Simulation summary

| crystal | symmetry | theory | result |
|---|---|---|---|
| Y₆Rh₅Zn | Immm, No. 71 | r2SCAN | unscreened free-carrier plasma energy ħω_p 4.41 eV; minimum unscreened plasma energy over polarizations 4.32 eV; lowest plasmon excitation energy 11.37 eV; plasmonic figure of merit −ε′/ε″ at 633 nm 0.60; solar-weighted absorptance of an optically thick sample 39 %; fraction of daylight transmitted by a 10-nm-thick film 46 % |
| Ti₂MoC₂ | C2/m, No. 12 | r2SCAN | Drude plasma frequency 3.39 eV; r.m.s. Fermi speed 3.16 ×10⁵ m/s; λ × ρ_0 15.0 ×10⁻¹⁶ Ω m²; lowest free-carrier plasma energy 2.97 eV; maximum Drude plasma frequency 3.61 eV; resistivity × MFP along the best axis 12.2 ×10⁻¹⁶ Ω m² |
| Pd₅CuP | P4/mmm, No. 123 | r2SCAN | reflectivity at 450 nm 53 %; reflectivity at 550 nm 53 %; reflectivity at 633 nm 56 %; reflectivity at 650 nm 58 % |
| Nb₄AuAl | Cmmm, No. 65 | r2SCAN | E_form -0.2 eV per atom |
| Bi₂ScO₆ | P321, No. 150 | r2SCAN | average volume of bismuth atoms by Bader partitioning 14.2 Å^3; average volume of scandium atoms by Bader partitioning 8.3 Å^3; average volume of oxygen atoms by Bader partitioning 14.0 Å^3 |
| Y₄MgGa₁₂ | Im3̄m, No. 229 | r2SCAN | reflectivity at 450 nm 66 %; reflectivity at 550 nm 69 %; reflectivity at 633 nm 67 %; reflectivity at 650 nm 65 % |
| Ba2PtGe | R3m | r2SCAN+rVV10 | number of electrons in occupied 5p states per Ba atom 6.0; E_F-referenced center of mass of the occupied Ba 5p partial DOS -13.98 eV; number of electrons in occupied 5d states per Pt atom 9.2; E_F-referenced center of mass of the occupied Pt 5d partial DOS -3.15 eV; number of electrons in occupied 4s states per Ge atom 1.7; E_F-referenced center of mass of the occupied Ge 4s partial DOS -8.25 eV |
| Ca₂IrZn₂ | C2/m, No. 12 | r2SCAN | cell volume per atom 22 Å^3/atom |
| LiSrN | P4₂/mmc, No. 131 | r2SCAN | elastic modulus c11 117 GPa; elastic modulus c12 23.5 GPa; elastic modulus c13 32.5 GPa; elastic modulus c33 114 GPa; elastic modulus c44 25.1 GPa; elastic modulus c66 18.9 GPa |
| Cs₂NaEuF₆ | Fm3̄m, No. 225 | r2SCAN | computed VBM–CBM gap 0.9 eV |
| ZrRh₅Ga₄ | P4/mmm, No. 123 | r2SCAN | average Zr Bader charge 1.50 e; average Rh Bader charge -0.82 e; average Ga Bader charge 0.65 e |
| MgPd₅Sb | P4/mmm, No. 123 | r2SCAN | ⟨ε_2^inter⟩ (800–2500 nm) 31 |